Computed values

Q: What does vdW-DF-cx give for WCrS2Se2 (space group P3m1) (remark: without LO-TO splitting)?
A: The highest Γ-point phonon frequency is 441 cm⁻¹.